DFT results

According to r²SCAN+rVV10, a surface Ru atom (bonded to H, O and 9 Ru; 1.1 Å below the adsorbate-free surface's top heavy atom; one of 6 alike) beside reacted trisilylamine (split into H4NSi3 (on O and Ru) and 5 × H (on Ru)) on (2×2)-O_hcp/Ru(0001) at θ_O = 0.25 (surface coverage 0.99 nm⁻²) (remark: other products may be lower) has a bonded Ru–H distance of 1.96 Å, a bonded Ru–O distance of 2.01 Å, a d_min(Ru–Ru) of 2.56 Å and a longest Ru–Ru bond of 2.84 Å.
At the r²SCAN+rVV10 level, a surface Ru atom (bonded to H, 6 Al and 4 Ru, and to C of the adsorbate; 0.1 Å above the adsorbate-free surface's top heavy atom; one of 2 alike) beside intact adsorbed MgCp2 on bare RuAl(110) surface (surface coverage 1.00 nm⁻²) (remark: partly dissociated, with a bond stretched by over 18%; at best metastable, as a reacted form is lower) shows a bonded Ru–H distance of 1.87 Å, a Ru-Al bond length (min) of 2.56 Å, a largest bonded Ru–Al distance of 2.67 Å, a d_min(Ru–Ru) of 2.75 Å, a longest Ru–Ru bond of 3.22 Å and a d(Ru–C_ads) of 2.44 Å.